DFT results

## Co₂TiTa (P4/mmm, tetragonal), -4.5% uniaxial strain along [001], other dimensions held
HLE17 results
computed bandgap energy: 0.00 eV

## CaLiBN₂ (I4̄m2, tetragonal)
DFT (LDA) results
lowest optical-branch frequency at the BZ center (negative for an imaginary mode): 144.0 cm^-1